Calculated properties

When RuV2O5 in C2/c, monoclinic is calculated with DFT-HSE06, the volume is 10.3 A^3/atom.